[r²SCAN+U] LiCuMgCrO4 (P2/m): shear elastic modulus = 93 GPa, Young's modulus E = 233 GPa
[r2SCAN meta-GGA] BaTi2Sb2 (I4/mmm): shear elastic modulus = 25 GPa, Young's modulus E = 64 GPa
[r²SCAN+rVV10] Th4AgAs3 (Pm-3m): shear elastic modulus = 47 GPa, Young's modulus E = 122 GPa
[r2SCAN meta-GGA] VNi6Al (Fm-3m): shear elastic modulus = 112 GPa, Young's modulus E = 287 GPa